First-principles data

compound, system, functional, remark, impurity segregation energy with respect to the substitutional position in bulk Cu (negative = attractive) [eV]
Ni at the Σ11 (332)[1-10] symmetric tilt grain boundary of fcc Cu, "substituting for Cu 2.4 Å from the boundary plane, one solute atom per 1.20 nm²", r2SCAN, this method missed its lab check, 0.04